At the transition-state theory on r2SCAN+rVV10 level, the reaction [C6H6N]* + RuCpEt(CO)2 → Et* + [C6H6N]Ru(C5H5)(CO)2 (RuCpEt(CO)2 = dicarbonyl(cyclopentadienyl)(ethyl)ruthenium) at a full inhibitor layer of aniline (bound by aniline → C6H6N* + ½ H2; 4.5 per nm²) on clean (100)-oriented TiN surface (cell footprint 1.78 nm², gas pressure set to 10 Pa) (remark: not checked against measurements; from a constrained structure, not a true saddle; the final products' energy is unknown; with estimated vibrations) shows a log10 of net reaction events per site per second at 150 °C, disregarding competing reactions of -69.5, a log10 of net reaction events per site per second at 250 °C, disregarding competing reactions of -56.6 and a log10 of net reaction events per site per second at 350 °C, disregarding competing reactions of -47.9.

According to transition-state theory on HSE06-D3(BJ)//r2SCAN+rVV10, HfCl4 adsorbed on a full inhibitor layer of (dimethylamino)trimethylsilane (bound by SiMe3(NMe2) + H* → SiC3H9* + C2H7N; 2.8 per nm²), less one molecule per cell, on OH-covered wurtzite CoO(0001) (5.7 bridging OH/nm²) as a model for the native oxide on Co (1.40 nm² periodic slab model) (remark: not checked against measurements; with estimated vibrations) has an Arrhenius activation energy for molecular desorption (250 °C) of 3.54 eV, a 150 °C rate constant for desorption as the intact molecule, as log10(k/s⁻¹) of -24.2, a 250 °C rate constant for desorption as the intact molecule, as log10(k/s⁻¹) of -16.2 and a 350 °C rate constant for desorption as the intact molecule, as log10(k/s⁻¹) of -10.7.

At the transition-state theory on optB88-vdW//r2SCAN+rVV10 level, the reaction [C6H17N2Si]* + RuCp2 → C5H5* + [C6H17N2Si]Ru(C5H5)* (RuCp2 = bis(cyclopentadienyl)ruthenium) at a full inhibitor layer of bis(dimethylamino)dimethylsilane (bound by SiMe2(NMe2)2 → SiC6H17N2* + ½ H2; 1.9 per nm²), less one molecule per cell, on clean Ru(0001) (cell footprint 1.57 nm², gas pressure set to 10 Pa) (remark: not checked against measurements; from a constrained structure, not a true saddle; with estimated vibrations) shows a log10 of the surface reaction rate constant relative to the adsorbed state, k in s⁻¹, T = 250 °C of -3.3.

At the transition-state theory on rev-vdW-DF2//r2SCAN+rVV10 level, the reaction Ru(tmm)(CO)3 → Ru(tmm)(CO)2* + CO (Ru(tmm)(CO)3 = tricarbonyl(trimethylenemethane)ruthenium) at a full inhibitor layer of butanethiol (bound by BuSH → C4H9S* + H*; 0.8 per nm²) on clean amorphous HfO₂ (cell footprint 1.19 nm², gas pressure set to 10 Pa) (remark: not checked against measurements; from a constrained structure, not a true saddle; one patch of a glass that a learned potential made; with estimated vibrations) shows a log10 of the surface reaction rate constant relative to the adsorbed state, k in s⁻¹, T = 250 °C of -7.7.

At the transition-state theory on optB88-vdW//r2SCAN+rVV10 level, the reaction Ru(cymene)(chd·H)* + H2 → Ru(chd·H)(H2)* + cymene (with further changes of bonds) on Si(100)-(2×1), with one H on each dimer atom, carrying the product of Si-H* + Ru(cymene)(chd) → Si-Ru(cymene)(chd·H)* (cell footprint 1.18 nm², gas pressure set to 10 Pa) (remark: not checked against measurements; a lower path may exist; other bonds change too; the precursor's own reaction is doubtful; with estimated vibrations) shows a log10 of net reaction events per site per second at 150 °C, disregarding competing reactions of -8.3, a log10 of net reaction events per site per second at 250 °C, disregarding competing reactions of -5.9, a log10 of net reaction events per site per second at 350 °C, disregarding competing reactions of -4.3 and a log10 of net reaction events per site per second at 450 °C, disregarding competing reactions of -3.1.

According to optB88-vdW//r2SCAN+rVV10, the reaction CoCp(CO)2 → Co(CO)2* + C5H5* (CoCp(CO)2 = dicarbonyl(cyclopentadienyl)cobalt) at a full inhibitor layer of aniline (bound by aniline → C6H6N* + ½ H2; 2.0 per nm²), less one molecule per cell, on bare Co(0001) (1.47 nm² cell) (remark: not checked against measurements; from a constrained structure, not a true saddle; other bonds change too) has an ETS relative to the separated reactants of -1.30 eV, an Ea from the adsorbed state of 1.37 eV and a transition-state energy difference between the inhibited and uninhibited surfaces (inhibited − uninhibited, each at its best site) of 0.77 eV.

At the transition-state theory on ωB97M-V//r2SCAN+rVV10 level, the reaction N-H* + HfCp(NMe2)3 → N-Hf(C5H5)(NMe2)2* + HNMe2 (HfCp(NMe2)3 = (cyclopentadienyl)tris(dimethylamido)hafnium) on NH₂-terminated α-cristobalite SiO₂(101) (4.9 NH₂/nm²) (cell footprint 1.63 nm², gas pressure set to 10 Pa) (remark: r2SCAN+rVV10 missed its lab check on sticking probabilities; the slab has a lower form; the surface is metastable, as it has a lower form) shows a log10 of net reaction events per site per second at 150 °C, disregarding competing reactions of 0.2, a log10 of net reaction events per site per second at 250 °C, disregarding competing reactions of -0.7, a log10 of net reaction events per site per second at 350 °C, disregarding competing reactions of -1.2 and a log10 of net reaction events per site per second at 450 °C, disregarding competing reactions of -1.6.

According to rev-vdW-DF2//r2SCAN+rVV10, the reaction MoO2Cl2 → MoO2Cl* + Cl* at a full inhibitor layer of (dimethylamino)trimethylsilane (bound by SiMe3(NMe2) → SiC3H9* + C2H6N*; 1.1 per nm²), less one molecule per cell, on Mo(110) with a (2×1) overlayer of 0.5 ML O in threefold hollow sites (1.82 nm² periodic slab model) (remark: not checked against measurements) has a reaction energy from the separated reactants to the adsorbed products of -2.23 eV.